Simulation summary

Formula	Space group	Case	Functional	Remark	Result
interstitial Sb solute atom in organically modified silicate glass (SiCOH) with two methyl groups to every three Si	-	charge +2, Fermi level at mid-gap, mean over cells' lowest sites	PBEsol on r2SCAN geometries	not checked against measurements; the glass is a bond-switching model	E_sol vs. bulk Sb 5.48 eV; solution energy relative to a free Sb atom 2.38 eV
interstitial Ru in amorphous Zr2Al2O7	-	charge +4, Fermi level at mid-gap, mean over cells' lowest sites	r²SCAN	not checked against measurements; a learned potential made the glass	E_sol vs. bulk Ru 4.01 eV; solution energy relative to a free Ru atom -2.26 eV
SiO2 (amorphous)	-	one Xe atom, at one cell's lowest site, centred 3.06 Å from the nearest atom of the undisturbed glass, closest contact Xe to O 3.18 Å	r2SCAN+rVV10	not checked against measurements; a learned potential made the glass	insertion energy (from the gas phase, negative when bound) -0.17 eV; zero-point correction to the dissolution energy 0.01 eV
orthorhombic nickel monosilicide	Pnma	hydrogen interstitial, most stable site, H taken from H2 gas	r2SCAN+rVV10 on rescaled r2SCAN geometries	not checked against measurements	heat of solution without zero-point correction 1.00 eV; solution energy with zero-point vibrational energy (ZPVE) evaluated at the r2SCAN level 1.02 eV
amorphous Si40O70 (SiOₓ, x = 1.75)	-	one H2 molecule, at one cell's lowest site, centred 3.07 Å from the nearest atom of the undisturbed glass, closest contact H to O 2.85 Å	r2SCAN+rVV10	not checked against measurements; the glass is a bond-switching model	insertion energy (from the gas phase, negative when bound) -0.13 eV; zero-point correction to the dissolution energy 0.05 eV
Ta2N	P-31m	Mo on Ta's site, rich limits set by the pure elements or spontaneous vacancies, ignoring other compounds	RPBE on r2SCAN geometries	not checked against measurements	defect formation energy of dissolved Mo, Ta-rich chemical potentials, bulk Mo reference 0.95 eV; defect formation energy of dissolved Mo, N-rich chemical potentials, bulk Mo reference -0.22 eV
porous OSG (SiCOH) with CH3/Si = 2/3 (Si27C18O45H54 cell)	-	one CH4 molecule, at one cell's lowest site, centred 2.82 Å from the nearest atom of the undisturbed glass, closest contact H to H 2.53 Å	PBE0-D3(BJ) on r2SCAN+rVV10 geometries	not checked against measurements; the glass is a bond-switching model	insertion energy (from the gas phase, negative when bound) -0.27 eV
interstitial Sb in amorphous WN	-	relaxed from the largest voids, mean over sites	PBEsol on r2SCAN geometries	not checked against measurements; a learned potential made the glass; the glass settled further at some sites	E_sol vs. bulk Sb 1.38 eV
amorphous Si44O66 (SiOₓ, x = 1.5)	-	one H2O molecule, at one cell's lowest site, centred 2.61 Å from the nearest atom of the undisturbed glass, closest contact H to O 1.98 Å	r2SCAN on r2SCAN+rVV10 geometries	not checked against measurements; the glass is a bond-switching model	insertion energy (from the gas phase, negative when bound) -0.45 eV
a-Si:H with 10 at.% H (H12Si108 model)	-	one N2 molecule, at one cell's lowest site, centred 2.77 Å from the nearest atom of the undisturbed glass, closest contact N to Si 2.77 Å	PBE0-D3(BJ) on r2SCAN+rVV10 geometries	not checked against measurements; a learned potential made the glass; for the intact gas, which may also react with the glass	insertion energy (from the gas phase, negative when bound) 0.36 eV
fluorinated silicate glass (SiOF) containing 7 at.% F (Si36F8O68 cell)	-	one Ar atom, at one cell's lowest site, centred 3.44 Å from the nearest atom of the undisturbed glass, closest contact Ar to O 3.45 Å	rev-vdW-DF2 on r2SCAN+rVV10 geometries	not checked against measurements; the glass is a bond-switching model	insertion energy (from the gas phase, negative when bound) -0.23 eV
Sb interstitial in hydrogenated amorphous silicon carbonitride (a-SiCN:H, 39 at.% H)	-	charge +1, Fermi level at mid-gap, mean over cells' lowest sites	r²SCAN	not checked against measurements; the glass is a bond-switching model; the glass settled further in some cells	E_sol vs. bulk Sb 2.38 eV; solution energy relative to a free Sb atom -0.17 eV